Computed values

HSE06 ΔSCF on r2SCAN geometries run on amorphous InGaZnO4 (cooled at 3 K/ps), Zn atom (with a share of the trapped electrons; neighbours O at 1.94, 2.06 and 2.15 Å; nearest metal Ga at 2.44 Å; 1.74 Å from the defect) at an O vacancy (charge 0; the missing O was bonded to 1 In, 1 Ga and 2 Zn; nearest metals Zn at 1.7 Å, Ga at 1.8 Å, Zn at 2.3 Å, In at 2.4 Å and Zn at 2.9 Å) (remark: not checked against measurements; a learned potential made the glass) finished: ΔE_B(Zn 2p) with respect to the pristine-film Zn average = 0.15 eV
HSE06 ΔSCF on r2SCAN geometries run on amorphous indium gallium zinc oxide with an atomic ratio of In:Ga:Zn = 3:1:2, Zn atom (neighbours O at 1.87, 1.92, 2.00 and 2.02 Å; nearest metal Zn at 2.86 Å; 2.52 Å from the defect) at interstitial H (charge +1; as a hydroxyl; nearest metals Zn at 2.5 Å, In at 2.5 Å, Zn at 2.7 Å, In at 2.8 Å and Ga at 3.5 Å) (remark: not checked against measurements; a learned potential made the glass; includes a lasting rearrangement of the glass; without the cell's charged background, about 0.2 eV higher per unit of positive charge) finished: ΔE_B(Zn 2p) with respect to the pristine-film Zn average = 0.49 eV
HSE06 ΔSCF on r2SCAN geometries run on amorphous indium gallium zinc oxide with an atomic ratio of In:Ga:Zn = 4:1:1, Zn atom (with a share of the trapped electrons; neighbours O at 1.94, 1.98 and 2.02 Å; nearest metal In at 2.80 Å; 2.51 Å from the defect) at interstitial H (charge -1; as a hydroxyl; nearest metals In at 2.3 Å, Zn at 2.4 Å, In at 2.5 Å, Zn at 2.5 Å and In at 2.7 Å) (remark: not checked against measurements; a learned potential made the glass; it may ionize in a larger cell; metals trap two of the electrons, and in HSE06 such forms are almost never as stable as charge +1; without the cell's charged background, about 0.2 eV higher per unit of positive charge) finished: ΔE_B(Zn 2p) with respect to the pristine-film Zn average = -0.51 eV
r2SCAN ΔSCF run on amorphous In-Zn oxide (In:Zn = 1:2), Zn atom (with a share of the trapped electrons; neighbours O at 1.95, 2.03 and 2.06 Å; nearest metal In at 2.62 Å; 2.6 Å from the defect) at interstitial H (charge -1; as a hydroxyl; nearest metals Zn at 2.5 Å, Zn at 2.5 Å, Zn at 2.6 Å, Zn at 2.6 Å and In at 2.7 Å) (remark: not checked against measurements; a learned potential made the glass; it may ionize in a larger cell; metals trap two of the electrons, and in HSE06 such forms are almost never as stable as charge +1; without the cell's charged background, about 0.2 eV higher per unit of positive charge) finished: ΔE_B(Zn 2p) with respect to the pristine-film Zn average = 0.05 eV
HSE06 ΔSCF on r2SCAN geometries run on amorphous indium gallium zinc oxide with an atomic ratio of In:Ga:Zn = 1:3:6, Zn atom (with a share of the trapped electrons; neighbours O at 1.97, 2.04 and 2.07 Å; nearest metal Zn at 2.50 Å; 3.55 Å from the defect) at interstitial H (charge -1; as a hydroxyl; nearest metals Ga at 2.3 Å, Zn at 2.4 Å, Zn at 2.5 Å, Zn at 2.6 Å and Zn at 2.6 Å) (remark: not checked against measurements; a learned potential made the glass; metals trap two of the electrons, and in HSE06 such forms are almost never as stable as charge +1; includes a lasting rearrangement of the glass; without the cell's charged background, about 0.2 eV higher per unit of positive charge) finished: ΔE_B(Zn 2p) with respect to the pristine-film Zn average = -0.14 eV
r2SCAN ΔSCF run on amorphous indium gallium zinc oxide with an atomic ratio of In:Ga:Zn = 1:1:4, Zn atom (with a share of the trapped electrons; neighbours O at 1.97, 2.02 and 2.14 Å; nearest metal Zn at 2.55 Å; 1.67 Å from the defect) at an O vacancy (charge 0; the missing O was bonded to 4 Zn; nearest metals Zn at 1.7 Å, Zn at 1.9 Å, Zn at 1.9 Å, Zn at 3.0 Å and In at 3.4 Å) (remark: not checked against measurements; a learned potential made the glass) finished: ΔE_B(Zn 2p) with respect to the pristine-film Zn average = 0.10 eV
LAK ΔSCF on r2SCAN geometries run on amorphous In-Ga-Zn oxide (In:Ga:Zn = 2:1:3), Zn atom (with a share of the trapped electrons; neighbours O at 1.96, 2.01 and 2.07 Å; nearest metal In at 2.59 Å; 3.77 Å from the defect) at an O vacancy holding one H (charge -1; as H on metal; the missing O was bonded to 2 In and 2 Zn; nearest metals Zn at 1.9 Å, In at 1.9 Å, Zn at 2.3 Å, In at 2.6 Å and Zn at 3.7 Å) (remark: not checked against measurements; a learned potential made the glass; it may ionize in a larger cell; metals trap two of the electrons, and in HSE06 such forms are almost never as stable as charge +1; without the cell's charged background, about 0.2 eV higher per unit of positive charge) finished: ΔE_B(Zn 2p) with respect to the pristine-film Zn average = 0.09 eV
HSE06 ΔSCF on r2SCAN geometries run on amorphous indium gallium zinc oxide with an atomic ratio of In:Ga:Zn = 2:1:1, Zn atom (neighbours O at 1.91, 1.93 and 1.99 Å; H at 1.73 Å; nearest metal Zn at 2.94 Å; 1.73 Å from the defect) at an O vacancy holding one H (charge -1; as H on metal; the missing O was bonded to 3 In and 1 Zn; nearest metals Zn at 1.9 Å, In at 2.2 Å, In at 2.2 Å, In at 2.8 Å and Zn at 3.5 Å) (remark: not checked against measurements; a learned potential made the glass; it may ionize in a larger cell; metals trap two of the electrons, and in HSE06 such forms are almost never as stable as charge +1; without the cell's charged background, about 0.2 eV higher per unit of positive charge) finished: ΔE_B(Zn 2p) with respect to the pristine-film Zn average = 0.25 eV
HSE06 ΔSCF on r2SCAN geometries run on amorphous Ga-Zn oxide (Ga:Zn = 1:5), Zn atom (neighbours O at 1.96 and 1.96 Å; H at 1.62 and 1.72 Å; nearest metal Zn at 2.75 Å; 1.62 Å from the defect) at an O vacancy holding two H (charge 0; as two H on metals; the missing O was bonded to 4 Zn; nearest metals Zn at 1.7 Å, Zn at 1.8 Å, Zn at 2.8 Å, Zn at 2.9 Å and Zn at 3.7 Å) (remark: not checked against measurements; a learned potential made the glass) finished: ΔE_B(Zn 2p) with respect to the pristine-film Zn average = 0.57 eV
LAK ΔSCF on r2SCAN geometries run on amorphous indium gallium zinc oxide with an atomic ratio of In:Ga:Zn = 1:1:2, Zn atom (neighbours O at 2.04, 2.05, 2.17, 2.27 and 2.39 Å; H at 1.82 Å; nearest metal In at 3.10 Å; 1.82 Å from the defect) at interstitial H (charge -1; as H on metal; nearest metals Zn at 1.8 Å, In at 1.9 Å, Zn at 2.9 Å, Ga at 3.0 Å and Zn at 3.2 Å) (remark: not checked against measurements; a learned potential made the glass; usually not the lowest form at this charge; without the cell's charged background, about 0.2 eV higher per unit of positive charge) finished: ΔE_B(Zn 2p) with respect to the pristine-film Zn average = -0.17 eV
HSE06 ΔSCF on r2SCAN geometries run on amorphous In-Ga-Zn oxide (In:Ga:Zn = 5:1:3), Zn atom (neighbours O at 1.90, 1.95, 1.95 and 2.06 Å; nearest metal In at 2.99 Å), defect-free, quenched sample 3 (remark: not checked against measurements; a learned potential made the glass) finished: ΔE_B(Zn 2p) with respect to the pristine-film Zn average = -0.14 eV
HSE06 ΔSCF on r2SCAN geometries run on amorphous indium gallium zinc oxide with an atomic ratio of In:Ga:Zn = 2:2:1, Zn atom (neighbours O at 1.91, 1.97, 2.00 and 2.07 Å; nearest metal Ga at 3.11 Å; 2.37 Å from the defect) at interstitial H (charge +1; as a hydroxyl; nearest metals Zn at 2.4 Å, Zn at 2.4 Å, In at 2.7 Å, In at 3.4 Å and Ga at 3.5 Å) (remark: not checked against measurements; a learned potential made the glass; without the cell's charged background, about 0.2 eV higher per unit of positive charge) finished: ΔE_B(Zn 2p) with respect to the pristine-film Zn average = 0.37 eV
LAK ΔSCF on r2SCAN geometries run on a-In-Zn-O (cation ratio In:Zn = 1:3), nearest metal to an H on metal at interstitial H (charge -1) (remark: not checked against measurements; a learned potential made the glass; without the cell's charged background, about 0.2 eV higher per unit of positive charge; some sites include a lasting rearrangement of the glass; most sites probably have a lower form) finished: Zn 2p binding energy minus its mean value in the defect-free film (averaged over 15 Zn sites) = 0.08 eV, lowest Zn 2p chemical shift from the mean zinc binding energy in the defect-free film (15 sites where the atom is zinc) = -0.30 eV, XPS binding-energy shift of Zn 2p from the zinc average in the defect-free film (highest value among 15 sites where the probed atom is Zn) = 0.34 eV, average Zn 2p BE shift for the 10 sites with 3 O and 1 H nearest neighbors (vs. the Zn mean in the defect-free film) = 0.17 eV, average Zn 2p BE shift for the 4 sites with 4 O and 1 H nearest neighbors (vs. the Zn mean in the defect-free film) = -0.08 eV
HSE06 ΔSCF on r2SCAN geometries run on wurtzite ZnO, H–Cu defect pair (H_{i}–Cu_{Zn}), charge 0, atom: Zn with 4 O at 1.96 to 1.99 Å and 1 Cu at 2.67 Å, 2.7 Å from the defect (remark: such values missed their lab check, which had only other elements) finished: Zn 2p binding energy shift with respect to the pristine bulk = -0.04 eV
PBEsol ΔSCF on HSE06 geometries run on a-Al2O3-coated a-InGaZn4O7, Zn atom (bonded to 6 O at 1.93 to 2.29 Å; 0.1 Å into the amorphous Al2O3 from the interface) in a stack (remark: atoms' shifts narrowly missed their lab check; one small model of the interface; includes this model's interface dipole) finished: ΔE_B(Zn 2p) referenced to the average line position inside the a-InGaZn4O7 layer = -0.32 eV, Zn 2p binding-energy shift in the initial-state approximation, referenced to the mean line inside the amorphous InGaZn4O7 layer = -0.72 eV, final-state (relaxation) component of the Zn 2p chemical shift referenced to the mean peak position inside the amorphous InGaZn4O7 = 0.40 eV
r2SCAN ΔSCF run on amorphous indium gallium zinc oxide with an atomic ratio of In:Ga:Zn = 1:2:1, Zn atom (neighbours O at 1.87, 1.87 and 2.04 Å; nearest metal Ga at 3.18 Å; 2.24 Å from the defect) at an O vacancy (charge +2; the missing O was bonded to 1 Ga and 3 Zn; nearest metals Zn at 2.2 Å, Zn at 2.4 Å, Ga at 2.7 Å, Zn at 2.9 Å and In at 3.5 Å) (remark: not checked against measurements; a learned potential made the glass; without the cell's charged background, about 0.2 eV higher per unit of positive charge) finished: ΔE_B(Zn 2p) with respect to the pristine-film Zn average = 0.91 eV